r2SCAN+D3(BJ) gives a two-dimensional crystal of TiS2 in R3m (3 ML) (remark: doubtful) a valence band maximum below the vacuum level of 6.4 eV.
HISS gives the (100) surface of K2CdSnS4 in I-4 (d_slab = 7.2 Å) a theoretical bandgap of 3.4 eV. Experimentally, bulk K2CdSnS4 (monoclinic) has a band gap of 2.2 eV.
DFT-r2SCAN gives MgAl2Se2Te2 in C2 a heat of formation of -0.9 eV/atom.
MGGAC predicts that IrBiS in P213 has a theoretical bandgap of 1.4 eV.
DFT-HSE06 predicts that MnPt4CoNi3 in Imm2 has a density of states N(E) averaged over approximately EF ± 0.4 eV of 0.404 states/eV per atom, a spin polarisation in the vicinity of the Fermi level of -15.42 % and a highest spin moment of any atom of 4.184 μ_B.
SOGGA11 predicts that BeMg3S4 in I-42m has a mean atomic volume of 21 Å³ per atom.
HISS+SOC gives the (100) surface of ordered PbSe0.75Te0.25 in Imm2 (d_slab = 15.5 Å) a theoretical lowest direct bandgap of 0.263 eV.
DFT-HSE06 gives a neutral Ti antisite on the Pt site in Ti3Pt2NiSi3 in Imm2 (36-atom supercell, elemental reference states) (remark: doubtful: it includes the strain energy of another functional's geometry) a formation energy E_f of 5.0 eV.